Calculated properties

At the GGA-PBEsol level, the (100) surface of Nb2WMo2 (C2/m) (13.0 Å film) shows a surface energy of 2.99 J/m2.

According to PET-OMat-S (machine-learned potential), the (010) surface of monoclinic Cu2GeS3 (Cc) (5.6 Å film) has a surface energy of 0.36 J/m2.

According to HSE06@PBE, the (001) surface of monoclinic O₂Zr (7.8 Å film) has an ionization energy of 8.37 eV.

According to GGA-PBE, AlSi₂SrZn (P3m1) has a lattice constant a of 4.158 Å, a lattice constant c of 7.545 Å, a density of 3.471 g/cm³, a mean distance to the nearest neighbour of 2.658 Å and a shortest distance between two atoms of 2.517 Å.

According to HSE06@PBE, the (001) surface of ordered Ge₀.₅Si₀.₅O₂ (P2₁/c) (4.7 Å film) has a calculated smallest direct gap of 6.266 eV.

At the PBEsol+D3(BJ) level, the (0001) surface of alpha-Bi (15.5 Å film) (remark: doubtful: it includes the strain energy of another functional's geometry) shows a surface energy of 0.55 J/m2. Measurements on Bi (phase not stated) find a mean surface energy of 0.55 J/m² (523 K).

At the DFT-LDA level, AsBGaP (R3m) shows a density of states within about 0.4 eV of the Fermi level of 0.102 states/eV per atom.

According to WC, Sn_In (site 1 of 4) in AlGaIn₄N₆ (P3m1) (25% Sn) has a calculated gap between filled and empty levels of 0.000 eV.

According to HSE, a sheet of BiSbTe3 (C2/m) (2 layers) has an electron affinity of 4.25 eV.

At the GGA-PBE level, Hf_Zr⁰ (site 2 of 2) in HfN₃Zr₂ (P-3m1) (36-atom cell) shows a density of states within about 0.4 eV of the Fermi level of 0.268 states/eV per atom.

At the optB88-vdW level, ordered Ta₀.₆Nb₀.₄Si (Immm) shows a density of states within about 0.4 eV of the Fermi level of 0.628 states/eV per atom.

According to GGA-PBE, the (001) surface of B27 SiTi (10.0 Å film) has a work function of 4.08 eV.

At the GGA-PBE level, V_N⁰ (site 3 of 16) in ordered Si₂.₂₅Ge₀.₇₅N₄ (P1) (28-atom cell, from the pure elements) shows a formation energy of 5.34 eV.

According to DFT-LDA, the (100) surface of Ga2AlSb3 (Imm2) (8.8 Å film) has an electron affinity of 4.01 eV.

At the GGA-PBEsol level, CdZnAl4O8 (F-43m) shows a density of 4.888 g/cm³, a mean distance to the nearest neighbour of 1.940 Å, a lattice constant a of 8.253 Å and a mean distance from Al to its 6 nearest neighbours of 1.933 Å.

According to SevenNet-0 (machine-learned potential), Bi substituting for Pb in SrPbNb2O6 (P4/mmm) (1 in 4) has a substitution energy of 1.42 eV.

According to GGA-PBE, N substituting for O (next to 4 La) in pyrochlore La2Hf2O7 (Fd-3m) (1 in 28) has a lattice constant a of 10.84 Å, a mean distance from the doped site to its 4 nearest neighbours of 2.357 Å and a change in volume per atom of 0.277 %.

According to GGA-PBEsol, S_C (next to 6 Mo) in ordered W₀.₂₅Mo₀.₇₅C (P6₃/mmc) (1 in 16) has a density of states within about 0.4 eV of the Fermi level of 0.310 states/eV per atom.

At the GGA-PBEsol level, Al_Ga⁰ (next to 4 As) in AlAs₄Ga₅P₂ (R3) (24-atom cell) shows a mean outward shift of the defect site's first shell of neighbours of 0.004 Å and a largest shift of a host atom of 0.006 Å.

According to MS2, the (110) surface of zinc-blende AlP (7.8 Å film) has an electron affinity of 4.27 eV.

At the GGA-PBE level, the (10-10) surface of Cd3Zn3TeS2Se3 (P31m) (12.6 Å film) shows a calculated band gap of 1.52 eV.

At the DFT-LDA level, a neutral C interstitial in A15 Zr3Au (Pm-3n) (32-atom cell) shows a density of states within about 0.4 eV of the Fermi level of 0.971 states/eV per atom.

According to DFT-LDA, an ultrathin sheet of InSbTe₃ (R3m) (1 layer) (remark: doubtful: it includes the strain energy of another functional's geometry) has a formation energy of -0.14 eV/atom.

At the PBE0 level, Ni₃O₈Zn₂ (P6₃mc) shows a calculated widest gap near the Fermi level of 2.535 eV and a calculated gap between filled and empty levels of 2.535 eV.